With PBEsol, we obtain for the (100) surface of TaNbN2 in Imm2 (8.7 Å film) a mean distance to the nearest neighbour of 2.105 Å, a distance between the film's outermost nuclei of 7.073 Å and a shortest distance between two atoms of 1.966 Å.